Computed values

* fcc Al(100) with one adsorbed F atom per cell, 128 Å² surface cell: r²SCAN + Boltzmann transport (remark: this method missed its lab check) surface diffuseness 1 − p (0 = fully specular) 0.166, surface-scattering contribution to the resistivity–thickness product per surface, thick-film limit 1.88 μΩ cm nm, non-specular (diffuse) scattering cross section per defect 11.7 Å², excess ρ·t over the clean surface for a normalized defect density of 1 nm⁻² 1.33 μΩ cm nm